Computed values

a-SiO2 terminated by OH at an areal density of 4.1 nm⁻², band of the symmetric Si-O stretch of O bonded to C and Si (mixed with the symmetric Si-O stretch of O bonded to two Si; one mode per cell) at the reacting site after the step O-H* + SiPh(OMe)3 → O-SiPh(OMe)2* + MeOH, slab model with a cell area of 1.5 nm²
functional: rev-vdW-DF2
remark: such values missed their lab check in r2SCAN+rVV10; one small patch, and a learned potential made the glass; the product may have lower forms
ω_harm: 755 1/cm

polar orthorhombic Pca2₁ HfO2 with an O vacancy at the 180° domain wall on (010), with the tetragonal pattern reversed and the polar layers in register, which is locally Pbca, at -2% biaxial strain across the polar axis, charge +2, defect at (0.25, 0.75, 0.25) of the non-polar parent's cell, 3-fold O site, one defect per 52 Å² of wall
functional: r2SCAN on r2SCAN+rVV10 geometries
remark: not checked against measurements; uncorrected for its images' field, which can attract the wall
defect binding energy at the domain wall, where positive values favour binding: -0.004 eV
unsigned energy difference of the defect between the two domains: 0.000 eV

Si(110) slab with H atoms on the remaining surface sites, band of the Si-H stretch of SiH bonded to three Si (4 modes per cell) at the reacting site after the step BCl3(g) → BCl2* + Cl* (at two bonded surface atoms (bare Si and bare Si)), slab model with a cell area of 1.3 nm²
functional: rev-vdW-DF2
remark: the product may have lower forms
average length of the bonds undergoing the stretching vibration: 1.502 Å

AlAs (F-43m), in shear on (001) along [100], other stresses relaxed
functional: RPBE
τ_true at shear strain γ = 1.4%: 0.71 GPa
τ_true at shear strain γ = 3.5%: 1.77 GPa
τ_true at shear strain γ = 7%: 3.53 GPa
τ_true at shear strain γ = 10.5%: 5.25 GPa
τ_true at shear strain γ = 14%: 6.93 GPa
τ_true at shear strain γ = 17.5%: 8.53 GPa